{"formula": "Mg₄PdAu₃ (0001)", "sg": "R-3m", "case": "Mg-terminated, with Au and Mg beneath", "xc": "DFT (r2SCAN)", "E_vac − EF [eV]": 3.37}
{"formula": "CsCl-type LaMg (100)", "case": "Mg-terminated, with La beneath", "xc": "DFT (r2SCAN)", "E_vac − EF [eV]": 3.48}
{"formula": "ZnMoN₂ (10-11)", "sg": "P6₃mc", "case": "Mo-terminated, with Zn beneath", "xc": "DFT (r2SCAN)", "E_vac − EF [eV]": 4.10}
{"formula": "ErAgPb (0001)", "sg": "P-62m", "case": "Er₃Pb-terminated, with Ag₃Pb₂ beneath", "xc": "DFT (r2SCAN)", "E_vac − EF [eV]": 3.78}